crystal	symmetry	case	method	remark	result
C40 NbSi2	P6222	(0001) surface, 11.0 Å film	DFT-r2SCAN	-	surface energy σ 2.42 J/m^2
CoTa₂	I4/mcm	Bi on the Ta site, sublattice concentration 1/16	WC	-	mean density of states in a window of roughly ±0.4 eV centred on EF 0.957 states/eV per atom
Mg₂STe(112̄0) slab	R3m	10.6 Å thick film	r²SCAN+D4+SOC	-	electron affinity (EA) 2.98 eV
Hf2NiZnN	P4/nmm	-	MACE-MPA-0 (machine-learned potential)	-	formation enthalpy -0.90 eV/atom
HfO2	C2/m	(001) surface, 8.1 Å film	TM	-	ionization energy 8.13 eV
NTiZr₂(101̄0) slab	P6₃/mmc	11.0 Å thick film	HISS	-	computed bandgap energy 0.00 eV
Pb₄Se₂SnTe₃	I4mm	-	DFT-r2SCAN	-	cell volume per atom 32.6 A^3/atom
HfZn8	I4/mmm	(110) surface, 11.7 Å film	DFT-HSE06	-	computed bandgap energy 0.00 eV
RbK5P2	P3m1	-	PET-OMAD-S (machine-learned potential)	-	formation enthalpy -0.21 eV/atom
Ga₂HfMo₂	-	film, in (100) orientation,, ca. 10 Å thick, in the ordered crystal's own setting, outermost Ga sites occupied by Sn	DFT-HSE06	-	computed bandgap energy 0.00 eV
YInGeS4	P21	Sc substituting for Y, 1 in 4	DFT-r2SCAN	-	energy of substitution 0.96 eV
RbAlSbH	R3m	-	MACE-MPA-0 (machine-learned potential)	-	single-crystal elastic constant C44 13.67 GPa; isotropic Poisson ratio (VRH) 0.266; longitudinal sound velocity vl (polycrystalline) 3.647 km s⁻¹; polycrystalline shear wave velocity 2.060 km s⁻¹; ΘD (elastic) 226.5 K
Si₃Y₅	I4/mcm	neutral interstitial N atom, 32 atoms/cell	DFT-r2SCAN	-	mean density of states in a window of roughly ±0.4 eV centred on EF 0.892 states/eV per atom
CaCu3	R-3m	(11-20) surface, 8.2 Å film	optB88-vdW	doubtful	mean density of states in a window of roughly ±0.2 eV centred on EF 0.463 states/eV per atom
La₅ScZn₄	-	film, in (110) orientation,, approximately 8 Å thick	DFT-HSE06	-	mean density of states in a window of roughly ±0.2 eV centred on EF 0.790 states/eV per atom
Li14MnCuO9	P3	neutral Li vacancy (site 3 of 6), 25-atom cell	DFT-PBEsol	doubtful: the result may have an error that comes from the set-up or the analysis	average nearest-neighbor outward relaxation at the defect site 0.177 Å
Ge₄Se₃SnTe₂	P1	neutral Se-on-Ge antisite (site 1 of 4), 30-atom supercell, referenced to the pure elements	vdW-DF	doubtful: it relaxed to a cell whose proportions differ from the given one's by over 8%	formation energy 1.29 eV
TiAl3-type InPd₃	-	-	optPBE-vdW	doubtful: the average over energy may be far from the value at the Fermi level itself, and can even change the other way	mean density of states in a window of roughly ±0.4 eV centred on EF 0.547 states/eV per atom
In₅MgO₈	F4̄3m	-	SevenNet-0 (machine-learned potential)	-	cell volume per atom 14.1 A^3/atom
NiRu₄(010) slab	Immm	3.7 Å thick film	DFT-HSE06	-	mean density of states in a window of roughly ±0.2 eV centred on EF 1.065 states/eV per atom
Co₇Fe	Fm3̄m	-	DFT-PBEsol	-	mean density of states in a window of roughly ±0.4 eV centred on EF 1.131 states/eV per atom; spin polarization near the Fermi level -48.58 %; maximum spin magnetic moment on a single atom 2.531 μ_B
Se₃Ti₂	P2₁/m	-	DFT-PBEsol	-	softest optical mode frequency at q = 0 (negative if unstable) 98.87 1/cm
AlRu₄	I4/m	-	DFT (LDA)	-	mean density of states in a window of roughly ±0.4 eV centred on EF 1.178 states/eV per atom
Al₄As₂NP	I4̄2m	-	DFT-r2SCAN	-	conduction-band effective mass 0.23 m_0
Cs3RbTeSSe4	Cm	-	MACE-MPA-0 (machine-learned potential)	-	cell volume per atom 41.0 A^3/atom
MnO₈Sc₂Te	Cmmm	neutral O vacancy defect (next to 1 Mn and 2 Sc), 24 atoms/cell	DFT-r2SCAN	-	M_tot per cell 8 μ_B; maximum spin magnetic moment on a single atom 3.418 μ_B
Ca₂HfIr₄Zr₃	C222	-	MS2	doubtful: it includes the strain energy of another functional's geometry	formation enthalpy -0.62 eV/atom
B2 TiCo	Pm-3m	Pd substituting for Ti, 1 in 16	DFT (LDA)	doubtful: it includes the strain energy of another functional's geometry	energy of substitution -0.46 eV
C₄HfNZr₇	R3m	-	DFT-r2SCAN	-	calculated density 7.140 g/cm³; nearest-neighbor distance averaged over all atoms 2.286 Å; lattice parameter a 6.627 Å; cell length c 16.13 Å; average nearest-neighbor distance around Hf (CN = 3) 2.255 Å; average nearest-neighbor distance around Zr (CN = 3) 2.302 Å
trirutile O₆Ta₂V	-	Lu on the Ta site, sublattice concentration 1/8	DFT-PBEsol	not the ground state	energy of substitution -2.40 eV
MoRe₂S₄Te₄W	Cm	-	HSE06+D3(BJ)	-	formation enthalpy -0.45 eV/atom
Bi₂Mg	C2/m	neutral Bi-on-Mg antisite, 36 atoms/cell	r²SCAN+SOC	doubtful: the cells may differ in a second way, such as a distortion that only some of them made, so their differences needn't come from the stated change	mean density of states in a window of roughly ±0.4 eV centred on EF 0.438 states/eV per atom